Computed values

With PBEsol, we obtain for rhombohedral In$_2$Al$_2$As$_3$Bi [R3m] a frequency of the lowest Γ-point optical mode (negative values denote imaginary frequencies) of 18.84 cm⁻¹.
Calculations on rhombohedral PtZrF$_6$ [R$\bar{3}$] with r2SCAN yield a formation enthalpy of -2.7 eV atom⁻¹.
As measured, unstrained AlAs (F-43m) has a band gap of 2.17 eV (300 K). Calculations on WZ AlAs (uniaxial [0001] strain of -2.4%) with r2SCAN yield a calculated VBM–CBM gap of 1.9 eV.
With PBEsol, we obtain for cubic RhCu$_2$Al [F$\bar{4}$3m] an atomic volume of 12 Å³/atom.
With vdW-DF-C09, we obtain for HfTi2Se6 [P-31m] a density of states within about 0.4 eV of the Fermi energy of 0.338 states/eV per atom.
Calculations on CaInCl3 [Cmcm] with DD-PBE0 yield a calculated VBM–CBM gap of 5.1 eV.
With PBEsol, we obtain for Li2Ba2ZrSe3S2 [C2/m] a m$_h$* (harmonic average over directions) of 0.510 m_0, a shear modulus (VRH average) of 23.65 GPa, a polycrystalline Young's modulus (Hill) of 59.74 GPa, a Γ-point frequency of the computational cell's topmost phonon branch of 419.9 cm⁻¹, a VRH Poisson's ratio of 0.263 and a polycrystalline longitudinal elastic wave velocity v$_l$ of 3.975 km/s.
With HSE06, we obtain for BaNi2Ge2O7 [I4/mmm] (remark: not the ground state) a net spin moment of 0.3 μ_B/atom.
Calculations on monoclinic ordered Hg$_{0.25}$Zn$_{0.75}$S$_{0.25}$Se$_{0.75}$ [Cm] with PET-OMat-S (machine-learned potential) yield a shear modulus (VRH average) of 24.10 GPa, a polycrystalline Young's modulus (Hill) of 62.94 GPa, a VRH Poisson's ratio of 0.306, a polycrystalline longitudinal elastic wave velocity v$_l$ of 3.894 km/s, a speed of sound (shear waves, polycrystal) of 2.060 km/s and a Debye temperature derived from elastic moduli of 236.6 K.
Calculations on MgAl$_2$O$_4$ spinel (biaxially strained by -3% in the (110) plane) with rigid-ion Morse (force field) yield a strain-induced change in total energy of 19.26 meV atom⁻¹ and an average in-plane normal stress (+ tensile, − compressive) of -10.84 GPa.
With AM05, we obtain for rhombohedral Sc$_2$In$_2$S [R$\bar{3}$m] a density of states within about 0.2 eV of the Fermi energy of 0.644 states/eV per atom.
With PET-OMat-S (machine-learned potential), we obtain for hexagonal Mg$_3$PtAl$_3$Si$_2$ [P$\bar{6}$2m] a shear modulus (VRH average) of 40.84 GPa, a polycrystalline Young's modulus (Hill) of 105.2 GPa, an elastic stiffness constant C$_{11}$ of 138.3 GPa, an elastic stiffness constant C$_{12}$ of 54.29 GPa, an elastic stiffness constant C$_{13}$ of 57.14 GPa and an elastic stiffness constant C$_{33}$ of 130.4 GPa.
With PET-OMat-S (machine-learned potential), we obtain for Ag3Co [I4/mmm] (remark: not the ground state; without LO-TO splitting) a highest Γ-point phonon frequency of 185 cm⁻¹.
With PBEsol, we obtain for cubic V$_6$PtNi [Pm$\bar{3}$] a calculated VBM–CBM gap of 0.0 eV.
Calculations on orthorhombic AgCu$_2$PS$_4$ [Pmn2$_1$] (biaxially strained by -0.8% in the (001) plane) with PBEsol (remark: doubtful) yield a total (electronic + ionic) dielectric constant of 11.
With SevenNet-l3i5 (machine-learned potential), we obtain for trigonal ordered Sn$_{0.25}$Si$_{0.75}$ [P3m1] (remark: without LO-TO splitting) a highest Γ-point phonon frequency of 404 cm⁻¹.